[PET-OMat-S (machine-learned potential)] hexagonal close-packed rhenium, ε_[1-100] = +0.8%, uniaxial: frequency of the lowest Γ-point optical mode (negative values denote imaginary frequencies) = 103.9 1/cm